According to transition-state theory on rev-vdW-DF2//r²SCAN+rVV10 (no better than guessing on published processes), the initial uptake of bis(tert-butylimido)bis(dimethylamido)molybdenum after the inhibitor butanethiol (100 Pa; a full layer wherever it stays) on bare (100) face of TiN vs. amorphous SiO2 with 4.1 OH per nm² (10 Pa precursor partial pressure) (remark: this method missed its lab check on sticking probabilities; first steps on ideal surfaces, not a film's selectivity; one patch of a glass that a learned potential made; the slab has a lower form; this approach missed its lab check on selectivity; uptake on SiO2 may be too high; uptake on TiN(100) is rough) has a decimal log of the ratio of uptake rates on TiN(100) and on SiO2 at 150 °C of -82.9, a decimal log of the ratio of uptake rates on TiN(100) and on SiO2 at 250 °C of -69.2 and a decimal log of the ratio of uptake rates on TiN(100) and on SiO2 at 350 °C of -59.9.

According to r²SCAN-D4//PBE0-D3(BJ), the gas-phase reaction BH2(OtBu) → BH2(OH) + Me2C=CH2 (remark: not checked against measurements) has a reaction enthalpy at 298 K of 66.6 kJ mol⁻¹.

According to r2SCAN meta-GGA, As substituting for Si at the Σ7 (321)[-111] symmetric tilt grain boundary in diamond-cubic Si (substituting on the most compressed Si site, charge 0, one solute atom per 1.66 nm²) (remark: not checked against measurements; a carrier is delocalized, so it depends on the cell's size) has a solute segregation energy, referenced to a substitutional site in bulk Si (negative values favour segregation) of -0.11 eV.

According to DFT (PBEsol), Ruddlesden-Popper Sr2TiO4 with 1 Ti replaced by Hf per 4 formula units (SG P4/m, stress = 0, ideal RP axes a ≤ b) (remark: the same calculation in PBEsol on the r2SCAN+rVV10 structure missed its lab check) has an aa component of the electronic dielectric tensor of 4.83, a bb component of the electronic dielectric tensor of 4.83 and a clamped-ion dielectric constant in the c direction of 4.66.